Computed values

amorphous TiO2 with 4.1 OH/nm², tetrakis(dimethylamido)hafnium adsorbed on a full inhibitor layer of acetic acid (bound by AcOH + OH* → C2H3O2* + H2O; 4.1 per nm²), less one molecule per cell,, 1.46 nm² cell, gas at 10 Pa by transition-state theory on rev-vdW-DF2//r2SCAN+rVV10 (remark: not checked against measurements; one patch of a glass that a learned potential made; with estimated vibrations) -> log10 of the equilibrium fractional coverage by the intact molecule at 250 °C, ignoring reactions -11.7
Ti (space group No. 194), diffusion of interstitial O, in the fastest direction, nearly isotropic, under 1 bar each of H2O and H2, as if the solution stayed dilute and no compound formed by RPBE + harmonic transition-state theory on rescaled r2SCAN geometries and vibrations (remark: the same calculation in r2SCAN missed its lab check on diffusivities; beyond the dilute limit, so only a formal value) -> base-10 logarithm of the permeability in atoms per meter per second at 100 °C 33.6, base-10 logarithm of the permeability in atoms per meter per second at 400 °C 27.8, base-10 logarithm of the permeability in atoms per meter per second at 800 °C 25.2
the gas-phase dissociative electron attachment e⁻ + MoF2Cl2 → MoF2Cl + Cl⁻ by CCSD(T)//ωB97X-D3(BJ) (remark: not checked against measurements) -> reaction threshold energy from thermochemistry at 0 K -0.27 eV
the gas-phase dissociative ionization e⁻ + SnOCl → SnO⁺ + Cl + 2 e⁻ by B2GP-PLYP-D3(BJ)//ωB97X-D3(BJ) (remark: not checked against measurements) -> reaction threshold energy from thermochemistry at 0 K 11.41 eV
He + O system (two neutral atoms in free space), lowest electronic state found, positive if the O end is positive by scalar-relativistic r2SCAN -> μ at 0.05 Å separation -0.10 D, μ at 0.07 Å separation -0.22 D, μ at 0.1 Å separation -0.43 D, μ at 0.125 Å separation -0.62 D, μ at 0.15 Å separation -0.79 D, μ at 0.2 Å separation -1.11 D
otherwise H-passivated Si(001)-2×1 surface, reaction SiHCl3(g) → SiHCl2* + Cl* (dissociative adsorption; SiHCl2 goes to the As atom and Cl to the Si atom) at the two atoms of one dimer (bare Si and bare As), 2.36 nm² cell by transition-state theory on HSE06-D3(BJ)//r2SCAN+rVV10 with a ωB97M-V cluster correction (remark: r2SCAN+rVV10 missed its lab check on barriers) -> log10 k_ads→TS (k in s⁻¹) at 800 °C 7.3, log10 k_ads→TS (k in s⁻¹) at 1000 °C 8.1
rocksalt-structured AlN with substitutional In at a cation fraction of 16.7%, stress-free, one quasi-random Al40In8N48 cell by HSE06 on r2SCAN+rVV10 geometries (remark: the same calculation in r2SCAN+rVV10 missed its lab check) -> energy above the wurtzite phase 431.1 meV per formula unit
adsorbed Ta(CH3O)3 on Al-terminated Al3Ta(110) by RPBE//rev-vdW-DF2 (remark: the same calculation in rev-vdW-DF2 missed its lab check) -> ΔE_form (ref. Ta(s), CH4(g), H2O(g), H2(g)) 1.64 eV